Calculated properties

At the r2SCAN+rVV10 level, a Na atom occupying a Ge lattice site in ordered GeSe0.25S0.75 (space group No. 2) (ordered alloy, Wyckoff position 2i, coordinated by 3 S at an average distance of 2.44 Å) shows a shortest Na–S bond length, q = -1 of 2.74 Å and an off-centre displacement of the Na atom at charge -1 of 0.27 Å.